[r2SCANh] chalcopyrite silver gallium ditelluride (remark: without LO-TO splitting): highest optical phonon frequency at Γ = 205 cm⁻¹
[r2SCANh] LaPaS4 [R-3m]: calculated band gap E_g = 2.54 eV
[r2SCAN+rVV10] C1 Hf4 O1 [#14]: cell volume per atom = 15.6 A^3/atom
[r²SCAN] Be1 Ca1 O2 [#152]: bulk modulus = 144 GPa
[r²SCAN] Ag2NiF6 [P21/c], temperature: 300 (remark: without scattering by electrons or spins): maximum directional lattice thermal conductivity at room temperature from the Boltzmann transport equation with r2SCAN = 2.30 W m-1 K-1, isotopically pure average lattice thermal conductivity at room temperature (r2SCAN, BTE) = 1.91 W m-1 K-1, κ_L along a at room temperature (BTE, r2SCAN) = 2.00 W m-1 K-1, b-axis κ_l at room temperature obtained by solving the BTE with the r²SCAN functional = 2.02 W m-1 K-1, κ_L along c at room temperature (r2SCAN-BTE) = 1.67 W m-1 K-1
[r²SCAN] C3 Hf4 [#166]: magnetization M = 0.00 Bohr magnetons per atom
[r²SCAN] In1 Mg2 N1 [#194]: shear modulus μ = 24 GPa, tensile modulus = 65 GPa
[r2SCAN+rVV10] NaSn4Se8 [R-3m]: bulk modulus = 24 GPa